TaNb₄Si₃ (C2/c), neutral missing niobium atom, 32-site supercell
functional: vdW-DF-cx
density of states within about 0.4 eV of the Fermi level: 0.596 states/eV per atom

MgY₂Au (P4/mmm), (110) surface plane, d_slab = 5.2 Å
functional: AM05
density of states within about 0.2 eV of the Fermi level: 1.231 states/eV per atom

In2PSb, (110) film, about 9 Å thick, with As for the outermost P
functional: PBEsol
mean distance to the nearest neighbour: 2.624 Å
height between the outermost atoms: 7.328 Å
distance from a replaced site to the nearest atom of the rest of the film: 2.596 Å

In₃AlAs₂Sb₂ (R3m)
functional: PBEsol
computed gap between filled and empty levels: 0.000 eV

ZrRh₂Cu (P4/mmm), neutral missing rhodium atom, 32-site supercell
functional: PBEsol
remark: doubtful
density of states within about 0.4 eV of the Fermi level: 0.732 states/eV per atom

Mo₂CuAl₉ (P312), neutral carbon at an interstitial site, 36-site supercell
functional: r²SCAN
density of states within about 0.4 eV of the Fermi level: 0.328 states/eV per atom

Sr₄Zn (Pm-3m), gallium on the zinc site, substituted fraction x = 1/8
functional: optB88-vdW
density of states within about 0.4 eV of the Fermi level: 1.260 states/eV per atom

LaHfRh₂ (P4/mmm), neutral missing rhodium atom, relative to the pure elements, supercell of 32 atoms
functional: PBEsol
formation energy: 1.89 eV

Mg₃Se₂S (Pm)
functional: DSH
computed band gap: 4.62 eV

Hf₆NbC₄N₃ (Cm), neutral missing hafnium atom (site 5 of 6), 42-site supercell
functional: r²SCAN
mean outward shift of the defect site's first shell of neighbours: 0.137 Å

Sr₃Fe₂CoO₉ (P-3m1), tantalum on the strontium site (site 1 of 2), substituted fraction x = 1/9
functional: HSE06
remark: doubtful: the cells may be in different spin or electronic states, so their differences needn't come from the stated change
density of states within about 0.4 eV of the Fermi level: 0.018 states/eV per atom
net spin moment of the cell: 24 μB

Ba₆PtS₅ (C2/m), (010) surface plane, d_slab = 13.4 Å
functional: HSE12s+SOC
computed smallest direct gap: 2.628 eV